Computed values

When the O 1s core level of SrNiO3 (space group P63mc) is calculated with HSE06, the binding energy relative to the valence band maximum is 526.46 eV.

When K3FeF6 (space group Fm-3m) is calculated with r²SCAN+U (remark: has imaginary modes; without LO-TO splitting), the highest optical phonon frequency at Γ is 553 cm-1.

When holes in WSeS (space group #164) is calculated with r²SCAN+SOC (remark: The undoped crystal's own electrons and holes change the coefficient by 10 μV/K or more up to 10¹⁸ per cm³ at 900 K, and the second set's often at heavier doping and lower temperature too. Those values hang on the gap, and on giving electrons and holes the same relaxation time. r2SCAN usually makes a gap too narrow. HSE06 gives these bands a gap of 1.33 eV), the (S²σ/τ)_max at room temperature is 3.6 ×10¹⁰ W/(m K² s), the (S²σ/τ)_max at T = 600 K is 10 ×10¹⁰ W/(m K² s) and the (S²σ/τ)_max at T = 900 K is 20 ×10¹⁰ W/(m K² s).

When MnInAlTe₄ (space group #82) is calculated with r²SCAN+rVV10, the formation energy relative to the convex hull is 0.0 meV atom⁻¹, the cohesive energy (E_coh) is 3.35 eV per atom, the D_calc is 5.06 g/cm³ and the ΔH_f (incl. SOC) is -0.502 eV per atom.